Computed values

When an O atom (neighbours Ga at 1.83 Å (which has 4 O), Ga at 1.87 Å (5 O), In at 2.22 Å (5 O); 3.32 Å from the defect) at an O vacancy (charge 0; the missing O was bonded to 2 In and 1 Zn; nearest metals In at 1.8 Å, In at 1.9 Å, Zn at 2.0 Å, Ga at 3.0 Å and Zn at 3.4 Å) in amorphous InGaZnO4 quenched at 3 K/ps is calculated with DFT (r2SCAN) (remark: not checked against measurements; a learned potential made the glass; with the core hole its sign may differ), the initial-state O 1s core-level shift (CLS) from the mean O binding energy in the defect-free film is -0.58 eV and the initial-state O 1s core-level shift (CLS) from the same atom's binding energy in the pristine structure is -0.51 eV.